- BaTaO2N (P4/mmm): HSE06 hybrid DFT formation energy -2.39 eV/atom